Simulation summary

Task: estimate the vdW-DF-C09 result for KSnH in P21/m.
Answer: average volume per atom 26.4 Å3/atom

Q: What does DFT (PBEsol) give for Bi2O3 in Fdd2?
A: The ρ is 6.534 g/cc, the mean nearest-neighbor separation is 2.140 Å, the lattice constant a is 3.590 Å, the lattice parameter b is 22.12 Å, the cell length c is 11.93 Å and the average distance from the Bi site to its 3 nearest neighbors is 2.145 Å.
When Bi2O3 (α (bismite), P21/c) is measured, the density is 9.371 g/cm³ (X-ray).

Q: What does HSE06+BSE give for Y2LuAlO6 in R-3?
A: The refractive index n at 589 nm with electron-hole interaction is 2.084.

Q: What does PET-OMat-S+D3(BJ) (machine-learned potential) give for HfZr₂S₄Se₂ in P3̄m1, trigonal?
A: The bulk modulus is 41 GPa.

Task: estimate the r2SCAN meta-GGA result for Rb2Sb2STe3 in P1.
Answer: highest Γ-point phonon frequency of the simulation cell 338.7 cm^-1

Q: What does PET-OMAD-S (machine-learned potential) give for LaSi₄Ge in Cm, monoclinic?
A: The aggregate shear-wave velocity V_S is 3.222 km/s and the θ_D from elastic constants is 404.6 K.

Q: What does DFT-LDA give for Mg3HgTe4 in P-43m (remark: doubtful: it includes the strain energy of another functional's geometry)?
A: The formation enthalpy is -0.65 eV atom⁻¹.

Task: estimate the r²SCAN+D3(BJ) result for Li₂BiSbO₄ in P2/m, monoclinic.
Answer: CBM effective mass 0.41 m0

Task: estimate the SOGGA result for BaLaTe₂ in R3̄m, rhombohedral (under biaxial strain of -1% in the (0001) plane).
Answer: average volume per atom 35.6 Å3/atom

Task: estimate the DFT (PBEsol) result for NbCu₂ in P6/mmm, hexagonal.
Answer: calculated electronic band gap 0.00 eV

Q: What does r2SCAN meta-GGA give for Hf₂ZrRh in P4/mmm, tetragonal (ε_[110] = +0.8%, uniaxial)?
A: The lattice constant a is 3.286 Å, the cell length c is 7.336 Å, the ρ is 11.55 g/cc, the mean nearest-neighbor separation is 2.881 Å, the smallest first-neighbour distance of zirconium is 3.104 Å and the longest Zr–neighbour distance in the first coordination sphere is 3.668 Å.

Q: What does DFT-LDA give for cubic perovskite BaMoO₃ in Pm3̄m, cubic (ε_[111] = -3%, uniaxial)?
A: The density of states N(E) averaged over approximately E_F ± 0.2 eV is 0.375 states/eV per atom.